Calculated properties

| formula | space group | case | experiment | functional | remark | result |
|---|---|---|---|---|---|---|
| intermetallic W<sub>2</sub>Pt | No. 140 | - | - | hybrid DFT (HSE06) | - | ΔH<sub>f</sub> 0.12 eV atom⁻¹ |
| ZnAlB4 | Immm | - | - | PBEsol+D3 | - | V/N 8.5 Å³/atom |
| Ge2Sn | P4/nmm | on the lattice of Ni2Sn | - | SCAN+rVV10 | - | DOS near E<sub>F</sub> (about ±0.2 eV) 0.342 states/eV per atom |
| Y2ZrP3 | I4/mmm | - | - | r2SCAN+SOC | - | V/N 21.2 Å³/atom |
| magnesium scandium tantalum oxide Mg<sub>2</sub>ScTaO<sub>6</sub> | No. 146 | -0.75% biaxial strain in the (0001) plane | - | MACE-MPA-0 (machine-learned potential) | - | V/N 11.2 Å³/atom |
| calcium indium gallium oxide Ca<sub>6</sub>InGaO<sub>2</sub> | No. 225 | - | - | HSE12s | doubtful: the cell and its end members may not have kept one structure | alloy formation enthalpy from the Pm-3m parent compounds Ca<sub>3</sub>InO and Ca<sub>3</sub>GaO 2.359 meV atom⁻¹ |
| intermetallic MgScInAl | No. 47 | - | - | DFT (PBEsol) | - | resistivity ρ at 300 K 8.4 micro-ohm cm |
| CGe<sub>2</sub> | No. 141 | - | - | PET-MAD-S 1.6 (machine-learned potential) | - | V/N 15.1 Å³/atom |
| In3Ga4P4As3 | R3m | - | - | DFT (r2SCAN) | - | CBM effective mass 0.06 m0 |
| In<sub>5</sub>B<sub>2</sub>Sb<sub>7</sub> | No. 119 | - | - | DFT (LDA) | - | DOS near E<sub>F</sub> (about ±0.4 eV) 0.154 states/eV per atom |
| Cd<sub>3</sub>PbS<sub>3</sub>Te | No. 156 | - | - | SCAN+rVV10 | - | CBM effective mass 0.24 m0 |
| TiCo2Pt | P4/mmm | -1.5% biaxial strain in the (001) plane | - | PBEsol+DMFT | - | calculated energy band gap 0.00 eV |
| lithium barium calcium arsenide Li<sub>2</sub>BaCaAs<sub>2</sub> | No. 164 | - | - | MS1 | - | V/N 23.8 Å³/atom |
| MoTi<sub>5</sub>C<sub>4</sub>Si<sub>2</sub> | No. 156 | - | - | GAM | - | calculated energy band gap 0.00 eV |
| TaSi<sub>2</sub>C<sub>3</sub> | No. 156 | +2% uniaxial strain along [0001] | - | N12 | - | V/N 11.4 Å³/atom |
| ScTaO4 | I-4m2 | -1.5% uniaxial strain along [001] | - | DFT (PBEsol) | - | lowest optical phonon frequency at Γ (imaginary shown as negative) 104.7 cm⁻¹; mean κ<sub>lat</sub> (T = 300 K) 13.45 W/mK; lattice thermal conductivity κ<sub>⊥</sub> (normal to c) at 300 K 17.95 W/mK; c-axis lattice thermal conductivity at 300 K 4.438 W/mK; isotropic average of the lattice thermal conductivity tensor at 300 K in the absence of isotopic disorder 13.45 W/mK |
| intermetallic Rh<sub>6</sub>CuNiAl<sub>4</sub> | No. 139 | -2.25% biaxial strain in the (100) plane | - | hybrid DFT (HSE06) | - | DOS near E<sub>F</sub> (about ±0.4 eV) 0.274 states/eV per atom; degree of spin polarisation around E<sub>F</sub> -7.02 %; highest spin magnetic moment among all atomic sites 1.360 μB; E<sub>strained</sub> − E<sub>unstrained</sub> 17.38 meV atom⁻¹; half-trace of the in-plane stress tensor (compression negative) -10.09 GPa |
| intermetallic TiAg<sub>2</sub>In | No. 99 | - | - | hybrid DFT (HSE06) | - | calculated energy band gap 0.00 eV |
| VPtSSe<sub>3</sub> | No. 6 | - | - | OFR2 | - | magnetic moment per atom 0.17 Bohr magnetons per atom |
| titanium hafnium molybdenum carbide Ti<sub>2</sub>HfMoC<sub>4</sub> | No. 10 | - | - | DFT (PBEsol) | - | V/N 10.5 Å³/atom |
| CsNaLiTaS4 | I-4 | - | - | vdW-DF3-opt2 | - | V/N 27.1 Å³/atom |
| vacancy-ordered double perovskite caesium hexachloroplumbate(IV) | - | - | - | evGW@r2SCAN | - | calculated energy band gap 4.42 eV |
| calcium magnesium carbide CaMgC<sub>3</sub> | No. 31 | - | - | hybrid DFT (HSE06) | - | calculated lowest direct bandgap 2.558 eV |
| Sr<sub>3</sub>Ca<sub>3</sub>Pt<sub>3</sub>Ag<sub>2</sub>Au | No. 5 | - | - | N12 | - | DOS near E<sub>F</sub> (about ±0.4 eV) 0.421 states/eV per atom |
| ScAlN2 | R3m | +3% biaxial strain in the (0001) plane | - | DFT (r2SCAN) | - | V/N 13.0 Å³/atom |
| Mn<sub>2</sub>B<sub>2</sub>Si | No. 65 | -2.4% biaxial strain in the (001) plane | - | WC | - | DOS near E<sub>F</sub> (about ±0.2 eV) 0.566 states/eV per atom |
| Mg4SSeTe2 | P3m1 | - | - | DFT (r2SCAN) | - | CBM effective mass 0.25 m0 |
| FePt2Ni | P4/mmm | - | - | EAM (force field) | - | V/N 12.7 Å³/atom |
| GaPO<sub>2</sub>Se<sub>2</sub> | No. 1 | - | - | DFT (PBEsol) | - | harmonic average of the effective mass of holes over crystal directions 0.907 m0; Voigt–Reuss–Hill shear modulus 16.55 GPa; Hill-averaged Young's modulus 40.16 GPa; ν<sub>VRH</sub> 0.214; speed of sound (longitudinal, polycrystalline) 3.431 km/s |
| Ge3S2Se | C2/c | - | - | DFT (r2SCAN) | without LO-TO splitting | ω<sub>max</sub>(Γ) 218 cm⁻¹ |
| rhombohedral BaTiO3 | R3m | +3% biaxial strain in the (10-10) plane, other dimensions held | unstrained BaTiO3 (tetragonal, P4mm): band gap 3.3 eV | vdW-DF-C09 | - | calculated energy band gap 2.49 eV |
| intermetallic LaCu<sub>4</sub>Ga | No. 65 | - | - | vdW-DF2 | - | calculated energy band gap 0.00 eV |